Calculated properties

r2SCAN meta-GGA predicts that Sb substituting for Si at the B20 CoSi(001)/N-terminated TiN(111) coincidence interface (most stable solute position, Γ = 1/1.15 atoms/nm², 6:15 interface supercell, twisted by 0°, TiN lattice strained 1.5% and -2.4%) (remark: an idealized interface, with no sites tried inside the TiN; r2SCAN probably overstates its magnetism; may not be fully relaxed; the host has moments that may be an artifact; the interface was relaxed in a higher electronic state) has a nearest N neighbor distance of the Sb solute of 2.15 Å, a nearest Co neighbor distance of the Sb solute of 2.43 Å, a nearest Si neighbor distance of the Sb solute of 2.77 Å, a Bader charge of the Sb solute of 0.65 e and a Voronoi volume of the Sb solute of 13.2 Å^3.